Calculated properties

Formula, Symmetry, Case, Theory, Remark, Result
gaseous BCl2(Me-amd)⁻, -, "doublet, anion of: dichloro(N,N'-dimethylacetamidinato)borane", ωB97X-D3(BJ), -, shortest B-Cl distance (center to ligand) 1.882 Å; longest B-Cl distance (center to ligand) 1.912 Å; B-N distance (center to ligand) 1.523 Å; Cl-B-Cl angle 107 degrees; smallest Cl-B-N angle 114 degrees; largest Cl-B-N angle 117 degrees
"a-InGaZnO₄ (low density, 4.75 g/cc)", -, "O atom (bonded to 1 Ga and 2 Zn; to 2 Ga and 2 Zn without the defect; 2.38 Å from the defect) at an O vacancy (charge +2; the missing O was bonded to 1 In, 1 Ga and 1 Zn; nearest metals In at 2.4 Å, Zn at 2.5 Å, Ga at 3.0 Å, Ga at 3.4 Å and Zn at 3.8 Å)", HSE06 on r²SCAN geometries, such values missed their lab check; a learned potential made the glass; includes a lasting rearrangement of the glass, quadrupole coupling C_Q of ¹⁷O 4.84 MHz
"In-Ga-Zn oxide (amorphous, 2:3:1 metal atomic ratio)", -, "In atom (neighbours O at 2.12, 2.20, 2.22, 2.25, 2.28 and 2.33 Å; nearest metal Zn at 3.15 Å; 4.9 Å from the defect) at an O vacancy (charge +1; the missing O was bonded to 2 In and 2 Ga; nearest metals In at 2.0 Å, In at 2.4 Å, Ga at 2.4 Å, Ga at 2.7 Å and Zn at 3.1 Å)", LAK on r²SCAN geometries, not checked against measurements; a learned potential made the glass; it may ionize in a larger cell; the isotropic part lacks core polarization; this form is never the stable one in HSE06, isotropic ¹¹⁵In hyperfine coupling 117 MHz; principal ¹¹⁵In hyperfine value (smallest in size) 116 MHz; principal ¹¹⁵In hyperfine value (middle in size) 116 MHz; principal ¹¹⁵In hyperfine value (largest in size) 120 MHz
"clean Ge(001)-2×1, strained by +1.5% in its plane", -, "reaction BH3(g) → BH2* + H* (dissociative adsorption) at the two atoms of one dimer (bare Ge and bare Ge), 2.64 nm² cell", rev-vdW-DF2//r²SCAN+rVV10, r2SCAN+rVV10 missed its lab check on barriers, activation barrier (from the adsorbed state) 0.18 eV; transition-state energy (relative to the separated reactants) -1.02 eV
N_O in amorphous In-Ga oxide (In:Ga = 1:5), -, at an O position whose bonds measured 1.87 and 1.89 Å to Ga and 2.13 Å to In before the defect was introduced, DD-PBE0, "a learned potential made the glass; not checked against measurements, and a related check on crystals missed; one site in one model", "reaction energy of filling the O vacancy (negative if favourable) (from ½N2, charge 0 when empty and -1 when filled, Fermi level at the conduction band minimum) -1.34 eV"
zinc-blende GaAs, F-43m, "O on As's site next to interstitial H, charge +2, atom: As with 4 Ga at 2.40 to 2.51 Å, 3.0 Å from the defect", HSE06 ΔSCF on r²SCAN geometries, such values missed their lab check; one k-point can split like atoms by about 0.3 eV, core-level As 3d binding-energy shift (relative to the perfect crystal) 0.64 eV
interstitial H near the interface of SiO2 on the polar faces of GaN, -, "5.0 Å into the GaN from interface 1, the Ga face, (0001), of GaN against SiO2, bonded to 1 N at charge +1, bonded to 3 Ga at charge -1", HSE06 hybrid DFT, one site in one model; this method missed its lab check, effective correlation energy U (charge 0) -1.89 eV
"wurtzite ZnO with Mg on 25% of the cation sites, with the dopants filling adjacent basal planes in turn", -, "stress-free, Zn36Mg12O48 cell", DFT-LDA, not checked against measurements, lattice constant a 3.205 Å; lattice constant c 5.112 Å
amorphous HfO₂ surface bearing 6.7 OH groups per nm², -, "reaction O-[C6H11]* + MoO2Cl2 → O-MoOCl2(O[C6H11])* at a full inhibitor layer of 3-hexyne (bound by hexyne + H* → C6H11*; 2.5 per nm²), 1.19 nm² slab cell, gas phase at 10 Pa", transition-state theory on optB88-vdW//r²SCAN+rVV10, "not checked against measurements; from a constrained structure, not a true saddle; one patch of a glass that a learned potential made; with estimated vibrations", "log10 of the net rate per site in s⁻¹, ignoring competing reactions (250 °C) -9.3; log10 of the net rate per site in s⁻¹, ignoring competing reactions (400 °C) -7.4; log10 of the net rate per site in s⁻¹, ignoring competing reactions (550 °C) -6.6"
amorphous SiO2 with 4.1 OH per nm², -, "C atom (in a molecule with no bond to the surface; bonded to 3 H and C) of intact adsorbed EtSH, coverage 0.69 per nm²", PBEsol ΔSCF on r²SCAN+rVV10 geometries, "not checked against measurements; one small patch, and a learned potential made the glass; the surface is metastable, as it has a lower form", core-level C 1s binding-energy shift (relative to C bonded to 3 H and C in gaseous EtSH) -0.87 eV
C_N substitutional defect at the 180° DW on (10-10) in wz-AlN, -, "IDB*-type inversion domain wall (zigzag), defect in the -1 charge state, areal defect density 1/185 Å⁻²", LDA on r²SCAN+rVV10 geometries, "not checked against measurements; uncorrected for its images' field, which can attract the wall", binding energy to the wall (positive if they attract) 0.028 eV; size of its energy difference between the two domains 0.000 eV
formation of CH₂CH₂I* and H* from CH₃CH₂I* on the Ru(0001) slab with EtCp preadsorbed at a surface density of 1.9 nm⁻², -, periodic surface cell of 1.59 square nanometres, harmonic transition-state theory on optB88-vdW//rev-vdW-DF2, "the same calculation in rev-vdW-DF2 missed its lab check on clean surfaces' barriers; any barrier to entering the layer is left out; the saddle is mainly another motion than the bond's breaking; may be too fast, as any rise to the separated fragments isn't counted; a reactant or product has no intact minimum; further bonds break past the saddle", "log10 of the reaction probability per collision from the gas (300 °C, if the layer doesn't block it) 0.0"